Calculated properties

TiMoTe4 in Pmmn; r2SCAN+rVV10; formation energy per atom: -0.46 eV per atom